Computed values

With transition-state theory with Eckart tunneling on ωB97M-V//ωB97X-D3(BJ), we obtain for the gas-phase reaction NH3 + SiCl(OSiH3)3 → HCl + Si(NH2)(OSiH3)3 (second reactant: a molecular model of a chloride; surface modeled: silica) (remark: not checked against measurements) a log10 of the rate constant in cm³ molecule⁻¹ s⁻¹ (100 °C, high-pressure limit) of -20.5, a log10 of the rate constant in cm³ molecule⁻¹ s⁻¹ (200 °C, high-pressure limit) of -19.3, a log10 of the rate constant in cm³ molecule⁻¹ s⁻¹ (300 °C, high-pressure limit) of -18.4 and a log10 of the rate constant in cm³ molecule⁻¹ s⁻¹ (400 °C, high-pressure limit) of -17.8.

With PBEsol at r2SCAN's lattice, we obtain for a C-on-O substitution complexed with a C-on-O substitution in α-Al₂O₃ (R-3c, no. 167) (charge -1, C1 symmetry, local vibrational mode: the highest of 2) (remark: its lab check passed, but had no case like this) a harmonic wavenumber of 973 cm-1.

With rev-vdW-DF2//r2SCAN+rVV10, we obtain for the reaction S(g) → S(surface) on bare Al(110) following sulfur adsorption, 13.3 × 10¹⁴ cm⁻² S added (0.90 nm² cell) (remark: r2SCAN+rVV10 missed its lab check; a rebuilt layer, which a real surface needn't reach) a mean reaction energy (from zero up to this coverage) of -5.06 eV.

With PBE0-D3(BJ)/SMD//B3LYP-D4 with no outer waters, we obtain for the aqueous conversion of [NbO(OH)3(H2O)2] (distorted octahedral, singlet) to [NbO(OH)3] (tetrahedral, singlet) (balanced by liquid water) (remark: not checked against measurements) a standard Gibbs energy change at 25 °C of -12.2 kJ/mol.

With ωB97M-V/SMD//B3LYP-D4, we obtain for the second transition state in the aqueous oxidation of the Si-H bond of Si(SiH3)3-H (a cluster model of silicon) by ClO⁻ (3 further explicit waters, etchant at 1 mol/L, multistep oxidation; at this point: H-O forms, Si-H breaks and O-Cl breaks) a Si-H Wiberg bond order (bond to the leaving group) of 0.63, an intrinsic atomic orbital charge on the central Si of 0.36 e and an intrinsic atomic orbital charge on the leaving H of -0.09 e.

Calculations on an O atom (bonded to 3 Ga; 3.63 Å from the defect) at an O vacancy holding two H (charge 0; as two H on metals; the missing O was bonded to 1 Ga and 3 Zn; nearest metals Zn at 1.7 Å, Zn at 1.9 Å, Zn at 1.9 Å, Ga at 2.4 Å and In at 3.5 Å) in amorphous In-Ga-Zn oxide (In:Ga:Zn = 1:2:1) with LAK on r2SCAN geometries (remark: such values missed their lab check; a learned potential made the glass; includes a lasting rearrangement of the glass) yield a quadrupole coupling C_Q of ¹⁷O of 5.03 MHz.

With scalar-relativistic r2SCAN, we obtain for the isolated neutral Cd–W diatomic system (lowest electronic state found, relative to the separate atoms) (remark: not checked against measurements) an interaction energy (0.4 Å apart) of 7929.3 eV, an interaction energy (0.45 Å apart) of 5470.6 eV, an interaction energy (0.5 Å apart) of 3875.5 eV, an interaction energy (0.6 Å apart) of 2099.9 eV, an interaction energy (0.7 Å apart) of 1202.6 eV and an interaction energy (0.8 Å apart) of 703.7 eV.

With r2SCAN+rVV10, we obtain for SiH(NMe2)3 adsorbed on bare bixbyite Y2O3(111) (coverage 0.52 per nm², intact) (remark: at best metastable, as a reacted form is lower in r2SCAN+rVV10) a net Bader charge on the adsorbate of -0.04 e and a vacuum level shift on adsorption of -0.72 eV.

With RPBE, we obtain for the Σ7 (321)[-111] symmetric tilt grain boundary in fcc Au (remark: not checked against measurements) a work of separation of 1.01 J/m².

With DD-r2SCAN, we obtain for Mn on a lattice site in diamond-cubic Ge (net spin 3 μB at charge 0 and 4 μB at charge -1) (remark: may be a broken-symmetry spin state; depends on the cell's size; such barriers missed their lab check, and real ones can be far lower) a Marcus capture barrier (electron capture at charge 0) of 1.29 eV and a Marcus capture barrier (hole capture at charge -1) of 0.21 eV.

With BEEF-vdW on rescaled rev-vdW-DF2 geometries, we obtain for In in place of one Si atom 4.1 Å below the Si-terminated NbSi2(10-12) surface (remark: the same calculation in rev-vdW-DF2 missed its lab check on pure metals) a substitution energy (In taken from gaseous InH3 minus 3/2 H2, Si returned to solid Si) of 0.06 eV.

With HSE06 on r2SCAN geometries, we obtain for a Ga atom (neighbours O at 1.89, 1.91, 1.98 and 2.11 Å; H at 1.61 Å; nearest metal In at 2.99 Å; 1.61 Å from the defect) at an O vacancy holding one H (charge -1; as H on metal; the missing O was bonded to 1 Ga and 2 Zn; nearest metals In at 1.6 Å, In at 1.8 Å, Zn at 1.9 Å, Zn at 3.5 Å and In at 3.6 Å) in amorphous In-Ga-Zn oxide (In:Ga:Zn = 5:1:3) (remark: such values missed their lab check; a learned potential made the glass; it may ionize in a larger cell; metals trap two of the electrons, and in HSE06 such forms are almost never as stable as charge +1) a quadrupole coupling C_Q of ⁷¹Ga of 10.5 MHz and a field-gradient asymmetry η of 0.80.